1. SiO2 (silica) (Ama2), +2% biaxial strain in the (100) plane: GGA-PBEsol energy relative to the unstrained structure 1.711 meV atom⁻¹, average in-plane stress (σxx + σyy)/2 (tensile > 0) 1.240 GPa
2. Mo3W4 (C2/m), +1.5% uniaxial strain along [001]: PET-OMat-S (machine-learned potential) energy relative to the unstrained structure 3.782 meV atom⁻¹, uniaxial stress σ (positive in tension) 5.000 GPa
3. ZnCd3S3Se (Pm), +2.25% uniaxial strain along [010], other dimensions held: PET-MAD-S 1.6 (machine-learned potential) energy relative to the unstrained structure 3.259 meV atom⁻¹, uniaxial stress σ (positive in tension) 1.872 GPa
4. Ni (nickel), +2.4% biaxial strain in the (111) plane: EAM (force field) energy relative to the unstrained structure 13.56 meV atom⁻¹, average in-plane stress (σxx + σyy)/2 (tensile > 0) 7.724 GPa
5. Ti2PbSrO6 (Fm-3m), +2% biaxial strain in the (001) plane, other dimensions held: MACE-MPA-0 (machine-learned potential) energy relative to the unstrained structure 11.81 meV atom⁻¹, average in-plane stress (σxx + σyy)/2 (tensile > 0) 7.227 GPa
6. wurtzite AlAs (P63mc), +2% biaxial strain in the (0001) plane: revPBE+D3(BJ) energy relative to the unstrained structure 9.251 meV atom⁻¹, average in-plane stress (σxx + σyy)/2 (tensile > 0) 3.261 GPa
7. SrBa3O4 (Pm-3m), +2.25% shear strain between [110] and [001]: r²SCAN energy relative to the unstrained structure 1.222 meV atom⁻¹, σ_shear 0.854 GPa
8. beta-yttrium disilicate (C2/m), +1% uniaxial strain along [001]: PET-OMat-S (machine-learned potential) energy relative to the unstrained structure 0.476 meV atom⁻¹, uniaxial stress σ (positive in tension) 1.177 GPa
9. PdTiGe (P-62m), -1% biaxial strain in the (0001) plane: SevenNet-0 (machine-learned potential) energy relative to the unstrained structure 1.019 meV atom⁻¹, average in-plane stress (σxx + σyy)/2 (tensile > 0) -1.059 GPa
10. GeSi3O8 (Immm), +1.5% biaxial strain in the (001) plane, other dimensions held: PET-MAD-S 1.6 (machine-learned potential) energy relative to the unstrained structure 9.286 meV atom⁻¹, average in-plane stress (σxx + σyy)/2 (tensile > 0) 11.65 GPa
11. TiHfPb2O6 (Pmm2), +2% uniaxial strain along [010], other dimensions held: GGA-PBEsol energy relative to the unstrained structure 3.907 meV atom⁻¹, uniaxial stress σ (positive in tension) 4.985 GPa
12. Mo2Ni3Ag3 (Pm), +3% shear strain between [010] and [100]: PET-OMat-S (machine-learned potential) energy relative to the unstrained structure 2.078 meV atom⁻¹, σ_shear 1.540 GPa
13. graphite (carbon) (P63/mmc), +3% biaxial strain in the (0001) plane, other dimensions held: GFN1-xTB (tight binding) energy relative to the unstrained structure 66.05 meV atom⁻¹, average in-plane stress (σxx + σyy)/2 (tensile > 0) 38.51 GPa
14. TiHfNi2O6 (R3), -0.8% biaxial strain in the (0001) plane: PET-OMat-S (machine-learned potential) energy relative to the unstrained structure 1.672 meV atom⁻¹, average in-plane stress (σxx + σyy)/2 (tensile > 0) -3.044 GPa
15. HfZr3N4 (R-3m), -0.75% uniaxial strain along [0001]: PET-OMat-S (machine-learned potential) energy relative to the unstrained structure 0.550 meV atom⁻¹, uniaxial stress σ (positive in tension) -1.954 GPa
16. SiGe2N4 (P21/m), +1.5% shear strain between [001] and [010]: PET-MAD-S 1.6 (machine-learned potential) energy relative to the unstrained structure 0.676 meV atom⁻¹, σ_shear 1.246 GPa